Computed values

Mg6WN8Se in Pm by HSE06 => calculated energy gap 4.24 eV
triclinic Ga27As25N2 in P1 by HSE06 => calculated E_g (with SOC) 0.76 eV
cubic BaCd in Pm-3m by r²SCAN => ρ(300 K) for 8 nm × 8 nm wire (r2SCAN, SOC-corrected where applicable) 38.0 μΩ cm, Drude relaxation time at room temperature (r2SCAN, with any spin-orbit correction) 8.7 fs, ρ_ph(77 K) from Ziman's formula (r2SCAN, with any SOC correction) 6.20 μΩ cm, r2SCAN plasma energy including any spin-orbit correction 4.60 eV, (1/ρ)(dρ/dT) of the phonon-limited resistivity at room temperature in r2SCAN with any SOC correction 0.338 % per K, resistivity anisotropy ρ_max/ρ_min (r2SCAN, with any spin-orbit correction) 1.00
knebelite (MnFeSiO4) by r²SCAN+U => phonon mean free path at 50% cumulative lattice thermal conductivity at room temperature (BTE, r2SCAN+U) 16.1 nm, r2SCAN+U BTE 4ph share of heat-carrying phonon scattering at room temperature 10.4 %